Simulation summary

4H-SiC [P6_3mc, No. 186], substitutional La impurity at the C site (La_{C}), Wyckoff 2b site, 4-fold coordinated by Si, mean neighbour distance 1.88 Å | DD-RSH-CAM | distance from the La atom to its nearest neighbour, Si (charge +5) 2.57 Å | displacement of the La atom from the lattice site (charge +5) 0.48 Å | distance from the La atom to its nearest neighbour, Si (charge +3) 2.48 Å | displacement of the La atom from the lattice site (charge +3) 0.94 Å | distance from the La atom to its nearest neighbour, Si (charge +2) 2.60 Å | displacement of the La atom from the lattice site (charge +2) 0.67 Å